Q: What does HSE06 hybrid DFT give for iridium at the lead position in rocksalt lead monoselenide in Fm-3m?
A: The Ir–Se nearest-neighbour bond length for charge +1 is 2.52 Å and the iridium displacement from the lattice site in the +1 charge state is 0.01 Å.